Computed values

When LiNi2Si in Fm-3m (element: Ni) is calculated with r2SCAN, harmonic, the 1D u_rms(Ni) at 298 K (r2SCAN) is 0.073 angstrom.
When MoNiB2 in Pnma, no. 62 (element: Ni) is calculated with r2SCAN, harmonic, the 1D u_rms(Ni) at 298 K (r2SCAN) is 0.056 angstrom.